Simulation summary

Formula	Symmetry	System	Method	Remark	Result
bare NiSi(010), in the setting Pnma, whose b is the shortest axis	-	Ga atom (in CH3Ga; bonded to C, and to 2 Ni and 2 Si of the surface) of reacted GaMe3 (split into CH3Ga (on Ni and Si) and 2 × CH3 (on Si)), coverage 0.89 per nm²	RPBE ΔSCF on r2SCAN+rVV10 geometries	its lab check passed, but had no case like this; the thin slab distorts; the surface is metastable, as it has a lower form; its calibration, in a metal, may not carry over; other products may be lower	Ga 2p3/2 binding energy (referenced to the Fermi level, calibrated to one measured line) 1116.18 eV
H-covered Si(110)	-	reaction Si2H6(g) + H* → Si2H5* + H2(g) (exchange with a surface group; the molecule's Si atom gives one of its own H atoms to the leaving group, and takes the surface's) at a surface Si atom, 1.25 nm² cell	transition-state theory on RPBE//r2SCAN+rVV10	not checked against measurements	log10 of the gas-surface reaction rate in s⁻¹ per free site at a reactant gas pressure of 1 Torr and 400 °C -12.8; log10 of the gas-surface reaction rate in s⁻¹ per free site at a reactant gas pressure of 1 Torr and 600 °C -8.9; log10 of the gas-surface reaction rate in s⁻¹ per free site at a reactant gas pressure of 1 Torr and 800 °C -6.4; log10 of the gas-surface reaction rate in s⁻¹ per free site at a reactant gas pressure of 1 Torr and 1000 °C -4.6
amorphous indium gallium zinc oxide with an atomic ratio of In:Ga:Zn = 3:1:2	-	In atom (bonded to 6 O at 2.10 to 2.34 Å), defect-free, quenched sample 3	r2SCAN with semicore states	such values missed their lab check, which had only other elements; a learned potential made the glass; the sign means little, as η is near 1	C_Q(¹¹⁵In) -257 MHz
loss of one H atom from adsorbed CH3C(O)NCH2 to the Cu(111) surface, leaving CH3C(O)NCH* and H*	-	-	r2SCAN+rVV10//rev-vdW-DF2	the same calculation in rev-vdW-DF2 missed its lab check	activation barrier relative to the adsorbed reactant 1.27 eV; apparent activation energy relative to the gas-phase reactant -0.53 eV
vacancy-compensated Er-doped Pca2₁ HfO2, Er on 18.8% of cation sites and vacancies on 4.69% of O sites	-	stress-free, one quasi-random Hf26Er6O61 cell	r2SCAN+rVV10	the polar phase is strongly distorted	ECN(Er) 7.0; average bond length l_av of Er 2.292 angstrom; ECN(Hf) 6.5; average bond length l_av of Hf 2.126 angstrom; ECN(O) 3.4; average bond length l_av of O 2.148 angstrom
HfO2, tetragonal, S.G. P42/nmc, cation sites 3.12% Al and 3.12% Ta	-	stress-free, one quasi-random Hf30AlTaO64 cell	HSE06	the same calculation in r2SCAN+rVV10 missed its lab check; the tetragonal cell is distorted, and is tetragonal only on average; the cell is held, and may deform if free; functionals disagree widely	mean static dielectric constant at fixed strain 27.3; smallest principal static relative permittivity, strain-clamped 17.1; intermediate principal value of the clamped static dielectric tensor 21.3; highest principal component of the static clamped-strain permittivity 43.4
hydroxylated α-Al2O3(0001), with 15.3 bridging OH per nm²	-	B atom (in BCl2; bonded to 2 Cl, and to O of the surface) of the adsorbed product of the step O-H* + BCl3 → O-BCl2* + HCl, coverage 0.73 per nm²	PBEsol ΔSCF on r2SCAN+rVV10 geometries	its lab check passed, but had no case like this; the product may have lower forms; less sure, as electrons probably drifted into a level that the hole pulls down	B 1s binding energy (referenced to the vacuum level of the adsorbate-free surface, calibrated to one measured line) 197.51 eV
IrAl	Pm-3m	freestanding [100]-oriented nanowire, 0.83 nm in diameter,, 12 atoms per repeat, as Al6Ir6, 300 K, current along the wire	PBEsol on rescaled r2SCAN geometries	not checked against measurements	conductance in the ballistic limit 6.96 G₀; specific ballistic conductance G_b/A 1.00 ×10¹⁵ S/m²; ballistic G/A as a fraction of the bulk value 2.93; conductivity relative to bulk at the same constant relaxation time 2.52
Al(N(CH3)2) adsorbed on Al-terminated RuAl(100)	-	-	RPBE//rev-vdW-DF2	the same calculation in rev-vdW-DF2 missed its lab check	formation energy relative to Al(s), CH4(g), NH3(g) and H2(g) 2.25 eV
Rh	Fm-3m	freestanding 1.14 nm (100) film, 6 atomic layers, with 6.9 H atoms/nm² adsorbed in an ordered layer on the top face, 300 K, current along [011]	PBEsol on rescaled r2SCAN geometries	not checked against measurements	Sharvin conductance per unit width 20.7 G₀/nm; specific ballistic conductance G_b/A 1.41 ×10¹⁵ S/m²; ballistic G/A as a fraction of the bulk value 0.607; conductivity relative to bulk at the same constant relaxation time 0.432; ballistic conductance normalised by that of the bare film for the same transport direction 0.754
hydroxylated ZrO2(-111) in the monoclinic phase, with 4.5 bridging OH/nm²	-	reaction O-H* + MoCl5 → O-MoCl4* + HCl at a full inhibitor layer of butanethiol (bound by BuSH + OH* → C4H9S* + H2O; 3.0 per nm²), less one molecule per cell,, 1.33 nm² cell, gas at 10 Pa	transition-state theory on optB88-vdW//r2SCAN+rVV10	not checked against measurements; from a constrained structure, not a true saddle; the true top may be higher; with estimated vibrations	log10(k/s⁻¹) from the adsorbed state at 400 °C 1.3
Cl at the (11-21)[1-100] symmetric tilt grain boundary in hcp Ru	-	substituting on the most open Ru site, one solute atom per 0.84 nm²	r2SCAN	this method missed its lab check	segregation energy from substitutional solution in bulk ruthenium (negative when the solute is bound) -1.04 eV